[hybrid DFT (HSE06)] Ba2GeS3 (space group C2/c), on the lattice of Sr2GeS3: computed band gap = 2.2 eV